DFT results

Zn₅Te₄Se in I4̄ | MPB, on r2SCAN+rVV10 with the gap of HSE06 | lower wavelength bound of a waveguide's anomalous-dispersion regime: 770 nm